DFT results

[PET-MAD-S 1.6 (machine-learned potential)] YCuIn3 [Fmm2, No. 42]: max. Γ phonon freq. (computed cell) = 259.1 cm-1